Calculated properties

a-InGaZnO4 (cooling rate 270 K/ps), 96 O atoms, quenched sample no. 3, free of defects by r²SCAN (remark: not checked against measurements; a learned potential made the glass) => average initial-state O 1s binding energy shift of the 3 atoms bonded to 1 In and 2 Zn, relative to the average over all O atoms -1.06 eV